Task: estimate the LDA result for a sheet of Sn4SeS7 (remark: doubtful: the cell and its end members may not have kept one structure).
Answer: energy of mixing from SnS2 and SnSe2 as such sheets 2.421 meV/atom

Q: What does r2SCAN+D3(BJ)-ATM give for a 2D sheet of SnSeS (remark: doubtful: the cell and its end members may not have kept one structure)?
A: The energy of mixing from SnS2 and SnSe2 as such sheets is 6.238 meV/atom.